DFT results

Al–Cl bond cleavage in adsorbed AlCl on Mo(110), leaving Al* and Cl*; RPBE//rev-vdW-DF2; activation energy from the adsorbed reactant: 0.59 eV; apparent activation barrier, referenced to the gas-phase reactant: -1.81 eV
CoSi2, B step (close-packed, with a triangular microfacet) on the (111) surface, fluorite structure, unreconstructed, terrace ending in a whole Si-Co-Si layer, one layer high, from the vicinal (110) surface with terraces 4.3 Å wide, third lowest-energy edge termination in PBEsol at midway chemical potentials, whose least coordinated atom is Co with 4 neighbours, with 1 fewer Si atom per period than the crystal and its terraces would have; r²SCAN+rVV10 on rescaled PBEsol geometries (remark: such dipoles came out smaller than the few measured ones); step-edge dipole p_step per unit cell along the step (positive if the work function drops): 0.412 D
amorphous-phase InGaZnO4, O atom (neighbours Zn at 1.97 Å (which has 4 O), Ga at 2.01 Å (6 O), In at 2.11 Å (5 O), In at 2.54 Å (5 O)), defect-free quenched configuration #5, spectral broadening 1 eV, measured ZnO peak used as the energy calibration standard; LAK with a full core hole on r²SCAN geometries (remark: such values missed their lab check; a learned potential made the glass); oxygen K-edge absorption peak energy (5th of 5 peaks): 546.0 eV
bare Cu(111), one impact of a neutral 15 eV Ar atom, incident along the normal, aimed at a point 0.1 Å from the middle of the widest gap between the top atoms, on a line that passes 1.36 Å from Cu at the top and 1.47 Å from Cu at the top, slab at 0 K, depths below the host's highest atom, negative above it; r²SCAN molecular dynamics (remark: one trajectory, not a mean); total kinetic energy of the slab atoms after 65.5 fs: 5.76 eV; total kinetic energy of the slab atoms after 88.9 fs: 6.79 eV; total kinetic energy of the slab atoms after 110.4 fs: 4.65 eV; total kinetic energy of the slab atoms after 130.5 fs: 3.75 eV; total kinetic energy of the slab atoms after 150.5 fs: 3.51 eV; total kinetic energy of the slab atoms after 193.5 fs: 5.94 eV
HfZrO4 (P-1), Zr-site La, ordered alloy, elemental reference states for all atomic chemical potentials; HSE06 (remark: a hybrid suits this metal reservoir poorly; not checked against measurements); E_form (E_F at midgap): 2.23 eV; ground-state defect charge for E_F − E_V = E_g/2: -1 e; defect formation energy at the valence band maximum (q = +1): 3.14 eV; defect formation energy at the valence band maximum (q = -1): 4.95 eV
monoclinic HfO2(-111) slab with a hydroxylated surface, OH densities 2.3 per nm² (terminal) and 2.3 per nm² (bridging), etch step *Hf + *OH + HF(g) → *Hf-F + H2O(g) (HF turning OH into H2O), 1.31 nm² surface cell; RPBE//r²SCAN+rVV10 (remark: not checked against measurements; a barrierless path may exist; a higher saddle may lie on the way; a lower path may exist; the saddle covers only a later part of the step; the saddle covers only part of the step); reverse barrier from the adsorbed products: -0.01 eV
gas-phase dissociation GeF4(OMe2) → GeF4 + Me2O; ωB97M-V//ωB97X-D3(BJ) (remark: not checked against measurements); dissociation energy at 0 K: 0.48 eV
methylated amorphous SiO2 (a model of SiOCH), with 2.8 Si-CH3 and 1.4 OH per nm², reaction O-H* + HfCl4 → O-HfCl3* + HCl at a full inhibitor layer of bis(dimethylamino)dimethylsilane (bound by SiMe2(NMe2)2 + H* → SiC4H12N* + C2H7N; 0.7 per nm²), 1.45 nm² cell, gas at 10 Pa; transition-state theory on rev-vdW-DF2//r²SCAN+rVV10 (remark: not checked against measurements; one patch of a glass that a learned potential made; the slab may have a lower form; with estimated vibrations); log10 of the site-normalized net reaction rate in s⁻¹ at 150 °C, with competing channels neglected: -2.8; log10 of the site-normalized net reaction rate in s⁻¹ at 250 °C, with competing channels neglected: -2.3; log10 of the site-normalized net reaction rate in s⁻¹ at 350 °C, with competing channels neglected: -1.9
Ga in place of one Rh atom 0.8 Å below the Si-terminated MnP-type RhSi(011) surface, axes b < a < c; r²SCAN+rVV10 on rescaled rev-vdW-DF2 geometries (remark: the same calculation in rev-vdW-DF2 missed its lab check on pure metals); substitutional impurity formation energy (μ_Ga set by gaseous GaH3 minus 3/2 H2, μ_Rh by bulk solid Rh): 0.03 eV
the gas-phase dissociation HfF(NMe2) → Hf(NMe2) + F; PBE0-D3(BJ)//ωB97X-D3(BJ) (remark: not checked against measurements); dissociation energy at 0 K: 6.69 eV
adsorbate-free rutile-type TiO2(110), etch step SOCl2(g) → Cl (on 1 Ti) + SOCl (on 1 O and 1 Ti) (SOCl2 breaking its S-Cl bond), 1.15 nm² surface cell; r²SCAN+rVV10 (remark: sensitive to the slab's thickness); net Bader charge on the reacting Ti atom at the saddle point: 2.34 e; net Bader charge on the reacting O atom at the saddle point: -1.05 e; net Bader charge on the reacting S atom at the saddle point: 1.82 e; net Bader charge on the reacting Cl atom at the saddle point: -0.46 e
hydroxylated α-Al2O3(0001), with 15.3 bridging OH per nm², C atom (in C8H10O2Ru; bonded to O and Ru; one of 2 alike) of the adsorbed product of the step Ru(dmbd)(CO)3 → Ru(dmbd)(CO)2* + CO (dmbd = 2,3-dimethylbutadiene), coverage 0.73 per nm²; HSE06 ΔSCF on r²SCAN+rVV10 geometries (remark: not checked against measurements; the product may have lower forms); core-level C 1s binding-energy shift (relative to C bonded to O and Ru in gaseous Ru(dmbd)(CO)3): -1.51 eV
amorphous In-Ga-Zn-O (In:Ga:Zn = 10:1:1), O atom (bonded to 4 In; 2.80 Å from the defect) at an O vacancy (charge 0; the missing O was bonded to 3 In; nearest metals In at 1.5 Å, In at 1.9 Å, In at 2.6 Å, In at 3.0 Å and In at 3.5 Å); LAK on r²SCAN geometries (remark: such values missed their lab check; a learned potential made the glass); oxygen-17 quadrupolar coupling C_Q: 1.31 MHz
RuAl (Pm-3m), constant hydrostatic P = −2 GPa, tension ∥ [111], other σ_ij relaxed, σ and ε referenced to the state under P alone; r2SCAN (remark: run without spin, though a magnetic state lies lower at the highest stress; past the first instability in r2SCAN); transverse strain along [1-10] at 15% tensile strain: -3.6 %; transverse strain along [1-10] at 17.5% tensile strain: -4.2 %; transverse strain along [1-10] at 20% tensile strain: -4.8 %; transverse strain along [1-10] at 22.5% tensile strain: -5.4 %
a-In-Ga-O (cation ratio In:Ga = 2:1), In atom (bonded to 5 O at 2.06 to 2.27 Å), defect-free quenched configuration #1; r2SCAN (remark: such values missed their lab check, which had only other elements; a learned potential made the glass); ¹¹⁵In quadrupolar coupling constant C_Q: -269 MHz; EFG asymmetry parameter η: 0.42
gas-phase reaction RhCl(PF3)2 + NH3 → Rh(NH2)(PF3)2 + HCl; r²SCAN-D4//PBE0-D3(BJ) (remark: not checked against measurements); ΔH(298 K) of reaction: 81.8 kJ mol⁻¹
TiSi (Pnma), interstitial Si; r²SCAN + transition-state theory with r²SCAN vibrations (remark: this method missed its lab check on diffusion in compounds); log10 D_d ∥ a (defect diffusivity in cm²/s, T = 300 °C): -8.3
aqueous Ge-Sn oxidation by CH3CO3H (GeSn cluster model: GeF3-SnH3), with 3 extra water molecules treated explicitly, 1 mol L⁻¹ etchant, oxidation via a multistep mechanism; ωB97M-V/C-PCM//B3LYP-D4 (remark: this method missed its lab check); complexation free energy at 25 °C (reactant complex minus separated reactants): 21.9 kJ mol⁻¹; Gibbs free energy of the first intermediate (bond intact) relative to the separated reactants at 25 °C: 25.7 kJ mol⁻¹; Gibbs energy of the second transition state relative to the separated reactants (Sn-O forms, Ge-Sn breaks and H transfer, 25 °C): 66.1 kJ/mol; ΔG(separated reactants → intermediate 2) at 25 °C (bond cleavage with no replacement): 23.7 kJ mol⁻¹; Gibbs free energy of TS3 (H transfer) relative to the separated reactants at 25 °C: 55.3 kJ mol⁻¹; Gibbs energy of the third intermediate relative to the separated reactants (with the bond broken and nothing in its place, 25 °C): 10.8 kJ/mol
polar Pca2₁ phase of Hf0.5Zr0.5O2 with 3.12 cat.% Pb and compensating vacancies on 1.56% of O sites, fully relaxed (zero stress), one Zr16Hf15PbO63 SQS realization, single ferroelectric domain, Voigt axes 1 ∥ long lattice vector and 3 ∥ P counted from fluorite; PBEsol (remark: not checked against measurements); piezoelectric coefficient d33: -2.1 pm/V; piezoelectric coefficient d31: -2.5 pm/V; piezoelectric coefficient d32: -3.0 pm/V; piezoelectric coefficient d15: -2.9 pm/V; piezoelectric coefficient d24: 8.6 pm/V; d33,f piezo coefficient of a clamped thin film (c-axis direction): -3.86 pm/V
isolated neutral Cd–In atom pair, lowest potential curve found, separated-atom asymptote set to zero; scalar-relativistic CCSD(T) (remark: not checked against measurements); V(r = 1.6 Å): 21.66 eV; V(r = 1.8 Å): 9.467 eV; V(r = 2 Å): 4.098 eV; V(r = 2.2 Å): 1.652 eV; V(r = 2.4 Å): 0.534 eV; V(r = 2.6 Å): 0.037 eV
Sc in place of Al paired with a vacancy of N at the 180° domain wall on (10-10) in wurtzite AlN, the zigzag inversion boundary IDB*, charge +1, defect at (0.333, 0.667, 0) and (0.333, 0.667, 0.5) of the non-polar parent's cell, one defect per 93 Å² of wall, wall moving held flat; r²SCAN on r²SCAN+rVV10 geometries (remark: not checked against measurements; uncorrected for its images' field, which can attract the wall); domain-wall step barrier through the defect, easier direction: 2.794 eV; domain-wall step barrier through the defect, harder direction: 3.311 eV; highest overall energy barrier for domain-wall motion past the defect in the easier direction: 3.315 eV; overall DW propagation barrier across the defect site (harder direction): 3.580 eV
gas-phase reaction SiH3Et → SiH2Et + H; a collision-limit estimate on ωB97M(2)//PBE0-D3(BJ) (remark: not checked against measurements); upper-bound log10 k(p→∞) at 200 °C, with k in s⁻¹: -26.1; upper-bound log10 k(p→∞) at 300 °C, with k in s⁻¹: -18.6; upper-bound log10 k(p→∞) at 400 °C, with k in s⁻¹: -13.3
dangling bond on an N atom bonded to two Si, near the Si4O5N2–Si(001) interface, at a depth of 4.5 Å in amorphous Si4O5N2 from interface 2; TASK (remark: one site in one model; shallow levels aren't counted); stable charge state throughout the Si band gap: -1 e
reaction Mo(C6H6)2* → Mo(cyclo[CCHCHCHCHCH])(C6H6)* + H* on Si-terminated hexagonal MoSi2(10-11); harmonic transition-state theory on rev-vdW-DF2 (remark: this method missed its lab check on barriers); log10(k_f/s⁻¹) at 200 °C: 2.1; log10(k_f/s⁻¹) at 300 °C: 3.8; log10(k_f/s⁻¹) at 400 °C: 5.1; log10 of the site-normalized backward rate constant in s⁻¹ at unit coverages, 300 °C: -11.1; log10 of the reactive uptake coefficient per gas-surface collision at T = 300 °C: -2.5
Ru (P63/mmc), unsupported nanowire of diameter 0.94 nm with its axis along [2-1-10], made, 14 atoms/cell; RPBE on rescaled r²SCAN geometries (remark: functionals differ widely on its moments; its moments gain little, and may vanish with more k-points); highest atom-resolved magnetic moment: 0.00 Bohr magnetons
w-AlN, Al-site Pb; DD-RSH-CAM (remark: this method missed its lab check); highest stable charge q: 1 e; lowest stable charge state: -1 e
NaAlGe (P4/nmm), r2SCAN structure; r²SCAN with spin–orbit coupling; ⟨v_F⟩: 4.40 ×10⁵ m/s
LuPtP (P-6m2), structure optimized with r2SCAN; r²SCAN with spin–orbit coupling (remark: the lattice has imaginary phonons at 295 K in one or more functionals); ⟨v_F⟩: 7.10 ×10⁵ m/s
O solute at the (10-11)[1-210] symmetrical tilt grain boundary in hcp Ti, one segregated atom for every 0.78 nm² of boundary; r2SCAN (remark: not checked against measurements; the host has moments that may be an artifact); E_seg^FS (interstitial site in bulk Ti → most stable site on either fracture surface, negative = bound): -0.15 eV
4-layer stack of BN in Ab Ba Ab Ba stacking, anion positions in capital letters, lowest atomic plane first; rev-vdW-DF2 with spin-orbit coupling (remark: not checked against measurements); VBM relative to the vacuum level above (at 0.93 of the way from Γ to K): -6.026 eV; fraction of the VBM probability density in layer 1 from the bottom: 18 %; fraction of the VBM probability density in layer 2 from the bottom: 32 %; fraction of the VBM probability density in layer 3 from the bottom: 32 %; fraction of the VBM probability density in layer 4 from the bottom: 18 %; conduction band edge at M with respect to the vacuum level above the slab: -1.778 eV
gaseous AlMeBr2, name: dibromo(methyl)aluminium; r²SCAN-D4//ωB97X-D3(BJ); adiabatic ionization potential: 9.83 eV
methylated silica glass (SiCOH) with three Si atoms per methyl group (simulation cell Si30C10O55H30), one NO molecule; transition-state theory on rev-vdW-DF2 on r²SCAN+rVV10 geometries (remark: not checked against measurements; the glass is a bond-switching model; the search can miss sites where the gas takes an electron or reacts; uncertain by an order of magnitude or more; a real film may be far more permeable; in some cells the gas only turns or shifts at the saddle, or the top is approximate, as no saddle converged, or the barrier is only a lower bound for its path); median log10 gas permeability over 5 cells (mol·m⁻¹·s⁻¹·Pa⁻¹, dilute limit, 25 °C): -22.1; median log10 gas permeability over 5 cells (mol·m⁻¹·s⁻¹·Pa⁻¹, dilute limit, 200 °C): -19.4; median log10 gas permeability over 5 cells (mol·m⁻¹·s⁻¹·Pa⁻¹, dilute limit, 400 °C): -18.0